Computed values

Cu(111) with adsorbed Ni(CO)4 and no other surface species or termination layer, molecularly adsorbed at 1.14 per nm² by rev-vdW-DF2 → shortest C(adsorbate)-Cu(surface) bond length 1.97 angstrom